With DFT-PBEsol, we obtain for Fe<sub>3</sub>N<sub>4</sub> (No. 227) a near-Fermi-level density of states (DOS, window half-width ≈ 0.4 eV) of 0.683 states/eV per atom, a spin polarization near E<sub>F</sub> of -25.39 % and a highest spin magnetic moment among all atomic sites of 1.373 μB.
Calculations on Tl<sub>2</sub>Ba<sub>2</sub>CuO<sub>6</sub> (Tl2201) (No. 139) with vdW-DF-C09 (remark: doubtful) yield a near-Fermi-level density of states (DOS, window half-width ≈ 0.4 eV) of 0.159 states/eV per atom.
Calculations on AlW<sub>3</sub>C<sub>2</sub> (No. 194) with DFT-PBE yield a near-Fermi-level density of states (DOS, window half-width ≈ 0.4 eV) of 0.613 states/eV per atom.
With DFT (LDA), we obtain for VTi<sub>2</sub>WS<sub>8</sub> (No. 35) (+2.4% equibiaxial strain in (001)) a near-Fermi-level density of states (DOS, window half-width ≈ 0.4 eV) of 0.616 states/eV per atom, a strain energy E<sub>s</sub> of 13.79 meV atom⁻¹ and an average in-plane normal stress (+ tensile, − compressive) of 4.968 GPa.